{"formula": "CuInI2Br2", "sg": "P1", "xc": "r2SCAN + SOC", "Δ_SO [eV]": 0.19, "valence-band spin-splitting energy [meV]": 16, "valence-band spin-splitting constant [eV Å]": 0.19, "conduction band spin-splitting energy [meV]": 14, "conduction band spin splitting parameter α_c [eV Å]": 0.33}
{"formula": "TlSrSmBr₆", "sg": "P-31c, trigonal", "xc": "r2SCAN+rVV10", "shortest Sm–Br bond length [Å]": 2.86, "shortest Sr–Br bond length [Å]": 3.03, "shortest Tl–Br bond length [Å]": 3.28}
{"formula": "Ca₃Cr₂O₇", "sg": "I4/mmm, tetragonal", "xc": "r2SCAN+U shifted to the HSE06 gap", "long-wavelength refractive index": 2.37, "high-frequency dielectric constant": 5.59, "refractive index n (λ = 589 nm)": 2.67, "long-wavelength birefringence": 0.464, "Δn at 589 nm": 0.929, "direct absorption edge (α = 1 μm⁻¹) [eV]": 2.58}
{"formula": "Sc3Zn3Al", "sg": "Imm2", "xc": "r2SCAN meta-GGA", "elastic stiffness constant C11 [GPa]": 110, "elastic stiffness constant C12 [GPa]": 52.5, "elastic stiffness constant C13 [GPa]": 49.5, "elastic stiffness constant C22 [GPa]": 172, "elastic stiffness constant C23 [GPa]": 44.6, "elastic stiffness constant C33 [GPa]": 166}
{"formula": "MgIn₅", "sg": "Cmmm, orthorhombic", "xc": "r2SCAN meta-GGA", "electronic density of states at the Fermi level N(E_F) [per eV per atom]": 0.42}
{"formula": "Ta₂VSe₂S₄", "sg": "R3m, rhombohedral", "xc": "r2SCAN+rVV10", "shortest Ta–S bond length [Å]": 2.47, "shortest V–Se bond length [Å]": 2.49}
{"formula": "EuYPd₂", "sg": "Amm2, orthorhombic", "xc": "r2SCAN meta-GGA", "nearest-neighbour spacing d(Pd–Pd) [Å]": 2.86, "shortest Eu–Pd bond length [Å]": 3.00, "shortest Y–Pd bond length [Å]": 3.00}
{"formula": "ScPdSn2", "sg": "P4/mmm", "xc": "r2SCAN meta-GGA", "cell volume per atom [Å³/atom]": 20}
{"formula": "RhPt₈Al₂", "sg": "C2/m, monoclinic", "xc": "r2SCAN meta-GGA", "unscreened intraband plasma energy [eV]": 3.38, "lowest bare plasma energy over all polarisations [eV]": 2.68, "−ε_1/ε_2 at 633 nm": 0.56, "solar-weighted absorptance of an optically thick sample [%]": 29, "luminous transmittance of a 10 nm thick film [%]": 19, "spectral extent of optical hyperbolicity [eV]": 0.00}
{"formula": "Y3Au2Ga9", "sg": "Immm", "xc": "r2SCAN meta-GGA", "unscreened intraband plasma energy [eV]": 4.26, "lowest bare plasma energy over all polarisations [eV]": 3.37, "lowest plasmon energy [eV]": 14.10, "solar-weighted absorptance of an optically thick sample [%]": 38, "luminous transmittance of a 10 nm thick film [%]": 15, "spectral extent of optical hyperbolicity [eV]": 0.00}
{"formula": "SrAu₂GaGe", "sg": "P4/nmm, tetragonal", "xc": "r2SCAN meta-GGA", "reflectance trough wavelength [nm]": 660, "reflectivity at the bottom of the spectral dip [%]": 52}
{"formula": "Hf₄AlAs", "sg": "I422, tetragonal", "xc": "r2SCAN meta-GGA", "⟨ε_2^inter⟩ (800–2500 nm)": 29}
{"formula": "BaRhIrSn₂", "sg": "P4/nmm, tetragonal", "xc": "r2SCAN meta-GGA", "elastic stiffness constant C11 [GPa]": 131, "elastic stiffness constant C12 [GPa]": 78.0, "elastic stiffness constant C13 [GPa]": 86.6, "elastic stiffness constant C33 [GPa]": 129, "elastic stiffness constant C44 [GPa]": 35.1, "elastic stiffness constant C66 [GPa]": 15.7}
{"formula": "LaPt", "sg": "Pnma", "xc": "r2SCAN meta-GGA", "ρλ along the worst axis [×10⁻¹⁶ Ω m²]": 25.0}
{"formula": "Ba₂(CN₂)BrCl", "sg": "Cm, monoclinic", "xc": "r2SCAN+rVV10", "elastic stiffness constant C44 [GPa]": 10.8, "elastic stiffness constant C55 [GPa]": 18.3, "elastic stiffness constant C66 [GPa]": 6.1, "elastic stiffness constant C15 [GPa]": -3.8, "elastic stiffness constant C25 [GPa]": -2.7, "elastic stiffness constant C35 [GPa]": 0.4}
{"formula": "VFeNi₆", "sg": "P4/mmm, tetragonal", "xc": "r2SCAN meta-GGA", "cell volume per atom [Å³/atom]": 11}
{"formula": "La2RhAl", "sg": "Amm2", "xc": "r2SCAN meta-GGA", "spectral reflectance R(λ) at 450 nm [%]": 53, "spectral reflectance R(λ) at 550 nm [%]": 62, "spectral reflectance R(λ) at 633 nm [%]": 63, "spectral reflectance R(λ) at 650 nm [%]": 63}
{"formula": "V₂OF₅", "sg": "P1, triclinic", "xc": "r2SCAN+U", "elastic stiffness constant C45 [GPa]": -0.7, "elastic stiffness constant C46 [GPa]": 1.0, "elastic stiffness constant C56 [GPa]": 29.2}
{"formula": "CaIn₆", "sg": "P4/nbm, tetragonal", "xc": "r2SCAN meta-GGA", "electronic density of states at the Fermi level N(E_F) [per eV per atom]": 0.37}
{"formula": "SrMgAgZn₂", "sg": "Imm2, orthorhombic", "xc": "r2SCAN meta-GGA", "lightness (L*)": 89, "a*": 5, "CIE 1976 b* coordinate": 9, "metric chroma C*_ab": 10}
{"formula": "ilmenite-type TlSbO3", "sg": "R-3", "xc": "r2SCAN+rVV10", "ΔE(VB1–VB2) [eV]": 1.67}
{"formula": "C₁₆H₁₅FN₂O₄", "sg": "P-1, triclinic", "xc": "r2SCAN+rVV10", "electron effective mass along an axis tilted 9 degrees from [011] [m0]": 15}
{"formula": "MgHf₂Co₃", "sg": "P4/mmm, tetragonal", "xc": "r2SCAN meta-GGA", "number of 5d electrons per hafnium atom in filled states": 3.3, "DOS-weighted average of E − E_F over occupied Hf 5d states [eV]": -2.53, "number of 3d electrons per cobalt atom in filled states": 7.9, "DOS-weighted average of E − E_F over occupied Co 3d states [eV]": -2.18}
{"formula": "Sc₂Ir₃Ga₅", "sg": "Cmc2₁, orthorhombic", "xc": "r2SCAN meta-GGA", "mean Sc Bader volume [Å³]": 11.0, "mean Ir Bader volume [Å³]": 24.1, "mean Ga Bader volume [Å³]": 14.4}